Simulation summary

RuCoBaSb2 [I-4m2, #119] | phonons alone in PBEsol, at 300 K | mean free path of electrons at 300 K 4.8 nm